Mn2SSe (I41/amd) was studied in DFT (r2SCAN) (remark: not the ground state), where its volume equals 19 Å³/atom.
trigonal SnAl2MgO6 (P-3m1, #164) was studied in HSE06+D3, where its bulk modulus equals 83 GPa.
Al7P2As3Sb2 (Cm) was studied in DFT (PBEsol), where its mean electron mass equals 0.33 m_e.
Within PET-OMat-S (machine-learned potential), tetragonal Al2Co2RhRuTi2 (P-4m2, #115) is found to have an energy of formation of -0.8 eV/atom.
Within DFT (PBEsol), a freestanding sheet of BiInSnTe4 (uniaxial strain of +2% parallel to the shortest primitive vector) is found to have a calculated smallest direct gap of 0.694 eV.
Within B1WC, monoclinic AlIn6As2P5 (Cm, #8) is found to have a calculated band gap of 1.3 eV.
orthorhombic Fe3NiO6 (Cmmm, #65) was studied in hybrid DFT (HSE06) (remark: doubtful: the k-mesh, or the interpolation on it, may be too coarse), where its net moment equals 0.5 μB/atom.
Within PET-OMat-S (machine-learned potential), rhombohedral CdFe6Si (R-3m, #166) is found to have an elastic constant C44 of 44.13 GPa, a Poisson's ratio (Hill average) of 0.179, a longitudinal speed of sound in a polycrystal of 3.656 km/s, a transverse speed of sound in a polycrystal of 2.287 km/s and an elastic Debye temperature of 325.1 K.